Computed values

Within rVV10, C14H10Ga2Cl4O4 [P-1, no. 2] is found to have a ΔE_f of -0.55 eV atom⁻¹.
GaTaY [P4/nmm, no. 129] was studied in r²SCAN, where its ΔE_f equals -0.44 eV atom⁻¹.
Ti4NiAg [P4/mmm] was studied in GGA-PBEsol, where its ΔE_f equals -0.20 eV atom⁻¹.
Within PBEsol+D3, Cd6S2Se3Te [Pm, no. 6] (remark: doubtful: it includes the strain energy of another functional's geometry) is found to have a ΔE_f of -0.51 eV atom⁻¹.
Within optB88-vdW, Fe5Mo [P-62m, no. 189] (remark: doubtful: it includes the strain energy of another functional's geometry) is found to have a ΔE_f of 0.05 eV atom⁻¹.
Within GGA-PBEsol, O3PdSr [P6_3/mmc, no. 194] is found to have a ΔE_f of -1.48 eV atom⁻¹.
CS2 [P-3m1, no. 164] was studied in r2SCAN+rVV10, where its ΔE_f equals 1.41 eV atom⁻¹.
LaScNb2Si2 [Ima2] was studied in r2SCAN+SOC (remark: doubtful: it includes the strain energy of another functional's geometry), where its ΔE_f equals -0.60 eV atom⁻¹.
Hf2Ta2SSe7 [P3m1] was studied in PET-OMAD-S (machine-learned potential) (remark: doubtful: it includes the strain energy of another functional's geometry), where its ΔE_f equals -1.07 eV atom⁻¹.
Within PET-OMat-S (machine-learned potential), Ag2Cu4Pt3Sn3 [P3m1] is found to have a ΔE_f of -0.13 eV atom⁻¹.
Within PET-MAD-S 1.6 (machine-learned potential), Al2PtRu [Fmm2, no. 42] is found to have a ΔE_f of -0.98 eV atom⁻¹.
Within r²SCAN, Ag2GaPd4Zn [P4/mmm, no. 123] is found to have a ΔE_f of -0.44 eV atom⁻¹.
Ge3PbSSe3 [Cm, no. 8] was studied in r²SCAN (remark: doubtful: it relaxed to a cell whose proportions differ from the given one's by over 8%), where its ΔE_f equals -0.28 eV atom⁻¹.
Within PET-MAD-S 1.6 (machine-learned potential), AgAlBr3I [P1, no. 1] is found to have a ΔE_f of -1.08 eV atom⁻¹.
S6Se2TaW3 [P3m1, no. 156] was studied in GGA-PBEsol (remark: doubtful: it includes the strain energy of another functional's geometry), where its ΔE_f equals -0.90 eV atom⁻¹.
Within HSE, NaSr2Pb2B3N6 [Fmmm] is found to have a ΔE_f of -0.55 eV atom⁻¹.
Pb2HgS2Cl2 [C2/m] was studied in SevenNet-l3i5 (machine-learned potential), where its ΔE_f equals -0.68 eV atom⁻¹.
HfZrVSe6 [R3] was studied in rev-vdW-DF2, where its ΔE_f equals -1.09 eV atom⁻¹.
Within r2SCAN+D3(BJ), C2HfN5Nb6 [Imm2, no. 44] is found to have a ΔE_f of -1.16 eV atom⁻¹.
Within DFT-LDA, ZrHf2N [P4/nmm] (remark: doubtful: it includes the strain energy of another functional's geometry) is found to have a ΔE_f of -1.09 eV atom⁻¹.
Mo2NbS3SeTe2 [Cm, no. 8] was studied in r2SCAN+rVV10+SOC (remark: doubtful: it includes the strain energy of another functional's geometry), where its ΔE_f equals -0.81 eV atom⁻¹.
Within r2SCAN+rVV10, STe3TiV [P3m1, no. 156] is found to have a ΔE_f of -0.79 eV atom⁻¹.
AgCa2Cl6Li [R3, no. 146] was studied in GGA-PBEsol, where its ΔE_f equals -1.93 eV atom⁻¹.
HgMg2S4Zn [R3m, no. 160] was studied in PBEsol+D3(BJ) (remark: doubtful: it includes the strain energy of another functional's geometry), where its ΔE_f equals -1.00 eV atom⁻¹.
Within HSE, Ga2Al4As5P [P3m1] (remark: doubtful: it includes the strain energy of another functional's geometry) is found to have a ΔE_f of -0.58 eV atom⁻¹.
MgPbSe2 [Amm2, no. 38] was studied in r2SCAN+rVV10, where its ΔE_f equals -0.85 eV atom⁻¹.
Within PET-OMat-S (machine-learned potential), Ga12V [Im-3, no. 204] is found to have a ΔE_f of -0.03 eV atom⁻¹.
Within r²SCAN, CdHg3Se8Zn4 [P3m1, no. 156] is found to have a ΔE_f of -0.58 eV atom⁻¹.
Ag2GeLaSb [P4/nmm, no. 129] was studied in GGA-PBEsol, where its ΔE_f equals -0.49 eV atom⁻¹.
Mg2O7Zn5 [Imm2, no. 44] (Imm2 order with 29% unlike pairs) was studied in MACE-MPA-0 (machine-learned potential), where its ΔE_f equals -1.91 eV atom⁻¹.
Within DFT-LDA, GeMn8 [I4/mmm, no. 139] (remark: doubtful: it includes the strain energy of another functional's geometry) is found to have a ΔE_f of -0.02 eV atom⁻¹.
Within LAK, I6InMnSnTl [R3, no. 146] (remark: doubtful: it includes the strain energy of another functional's geometry) is found to have a ΔE_f of -0.84 eV atom⁻¹.